DFT results

* Pb2HfSnO6 [I4mm], on the lattice of Pb2HfTiO6: PBEsol hole mass (harmonic mean over directions) 0.556 m_e
* SnZrNb2S8 [P3m1], biaxially strained by -0.8% in the (0001) plane: r2SCAN+D3(BJ)+SOC density of states within about 0.4 eV of the Fermi level 0.320 states/eV per atom